DFT results

compound	space group	method	result
tetragonal AlRhZn₂	I4̄m2	DFT-r2SCAN	mean Bader charge (Rh) -1.53 e; mean Bader charge (Zn) -0.01 e; mean Bader charge (Al) 1.56 e
Pu2(SO4)3	C2/c	r2SCAN+U	mean Bader charge (Pu) 2.35 e; mean Bader charge (S) 4.14 e; mean Bader charge (O) -1.43 e
CsNpSbO6	Imma	r2SCAN+U	mean Bader charge (Cs) 0.92 e; mean Bader charge (Np) 2.90 e; mean Bader charge (Sb) 3.12 e; mean Bader charge (O) -1.16 e
Ba2Pt6SnSb	C2/m	DFT-r2SCAN	mean Bader charge (Ba) 1.40 e; mean Bader charge (Pt) -0.68 e; mean Bader charge (Sn) 0.73 e; mean Bader charge (Sb) 0.53 e
monoclinic NaH₂AsO₄·H₂O	P2₁/m	r2SCAN+rVV10	mean Bader charge (Na) 0.90 e; mean Bader charge (H) 0.64 e; mean Bader charge (As) 2.81 e; mean Bader charge (O) -1.25 e
orthorhombic Au₃Sb	Pmmn	DFT-r2SCAN	mean Bader charge (Au) -0.22 e; mean Bader charge (Sb) 0.66 e
tetragonal FK₃O₄Se	I4/mcm	DFT-r2SCAN	mean Bader charge (K) 0.88 e; mean Bader charge (Se) 2.93 e; mean Bader charge (O) -1.17 e; mean Bader charge (F) -0.88 e
CeMg2Si2-type As₂BaPd₂	-	DFT-r2SCAN	mean Bader charge (Ba) 1.37 e; mean Bader charge (Pd) -0.24 e; mean Bader charge (As) -0.45 e
MnCuZn2	Fm-3m	DFT-r2SCAN	mean Bader charge (Mn) 0.51 e; mean Bader charge (Cu) -0.28 e; mean Bader charge (Zn) -0.12 e
monoclinic As₄Ni₂Pt₂Zr₃	Pm	DFT-r2SCAN	mean Bader charge (Zr) 1.68 e; mean Bader charge (Ni) -0.19 e; mean Bader charge (Pt) -0.87 e; mean Bader charge (As) -0.73 e
cubic K₂MgNpO₆	Fm3̄m	DFT-r2SCAN	mean Bader charge (K) 0.85 e; mean Bader charge (Mg) 1.77 e; mean Bader charge (Np) 2.90 e; mean Bader charge (O) -1.06 e
orthorhombic Co₃La₄O₉	Pnma	r2SCAN+U	mean Bader charge (La) 2.11 e; mean Bader charge (Co) 1.30 e; mean Bader charge (O) -1.37 e